## germanium (100) surface in the 2×1 reconstruction with one hydrogen atom bonded to each dimer atom, surface Ge atom (bonded to H and 2 Ge, and to F of the adsorbate; level with the adsorbate-free surface's top heavy atom; one of 2 alike) beside reacted ClF3 (split into ClF (on H) and 2 × F (on Ge)), coverage = 0.78/nm2
r2SCAN+rVV10 results
remark: other products may be lower
r(Ge-H): 1.54 Å
bonded Ge–Ge distance: 2.43 Å
bond length between surface Ge and adsorbate F: 1.79 Å